monoclinic Ba$_2$Sc$_2$(B$_2$O$_5$)(BO$_3$)$_2$ (C2/c, monoclinic), neutral vacancy on the Sc sublattice, Wyckoff 4a, (x, y, z) = (0, 0, 0), Sc-rich chemical potentials / r²SCAN / unrelaxed formation energy E$_f$ 14.91 eV / change in total magnetization 1 μB